{"formula": "non-crystalline In–Ga–Zn oxide with [In]:[Ga]:[Zn] = 10:1:1", "case": "O atom (bonded to 3 In and 1 Zn; 2.90 Å from the defect) at interstitial H (charge +1; as a hydroxyl; nearest metals In at 2.5 Å, In at 2.6 Å, Zn at 2.8 Å, In at 3.1 Å and Ga at 3.3 Å)", "xc": "r²SCAN", "remark": "such values missed their lab check; a learned potential made the glass", "¹⁷O quadrupole coupling constant (C_Q) [MHz]": 2.43, "electric-field-gradient (EFG) asymmetry η": 0.81}